Computed values

formula  space group  case  theory  mean atomic volume [Å3/atom]
Ag1 O1 Sc1  P4/nmm, tetragonal  -  HSE06  16.0
Ag2 La1 Sn2 Sr1  P-3m1, trigonal  -  optB86b-vdW  27.0
As1 N1 Sr6  C2/m, monoclinic  under uniaxial strain of -3% in the [100] direction  HSE06  40.0
Hf2 Rh1 Zr1  P4/mmm, tetragonal  under uniaxial strain of -1.6% in the [110] direction  optB88-vdW  19.7
Br6 Cd1 Rb1 Sb1  P312, trigonal  -  r2SCAN  38.3
As1 I6 In1 Na2  R3, rhombohedral  -  r2SCAN  39.1
CdZn2HgSeTe3  Cm  -  N12  29.9
Hf2ZnGa  Amm2  -  r2SCAN  18.2